Simulation summary

## beta-Si3N4 (P63/m), Pt on Si's site, charge -2
DFT-r2SCAN results
remark: such values missed their lab check; the ground state's spin is unsure
N 1s initial-state CLS (binding-energy scale, perfect-crystal reference) of one atom at a distance of 3.2 Å from the defect centre: -0.84 eV
N 1s initial-state CLS (binding-energy scale, perfect-crystal reference) of one atom at a distance of 3.3 Å from the defect centre: -0.90 eV

## h-BN (P63/mmc), B on N's site next to O on N's site, at the measured lattice, charge -1
DFT-r2SCAN results
remark: such values missed their lab check
N 1s BE(defective) − BE(pristine), initial state only, single atom, higher-valued of 2 kinds of site at 3.8 Å from the defect centre: -0.04 eV
N 1s initial-state CLS (binding-energy scale, perfect-crystal reference) of one atom at a distance of 3.9 Å from the defect centre: -1.65 eV